Simulation summary

crystal	theory	interface separation energy [J/m2]	shortest interatomic distance across the interface [Å]	contact potential difference Φ(ErSb) − Φ(NiSb) [eV]
cubic ErSb (100)/hexagonal NiSb (10-11)	r²SCAN+rVV10	1.64	2.49	-0.300